Simulation summary

formula, system, method, density of electronic states g(E) within roughly 0.4 eV on either side of the Fermi level [states/eV per atom]
tetragonal YC2, "W_Y center, 1/16 substitution", AM05, 0.262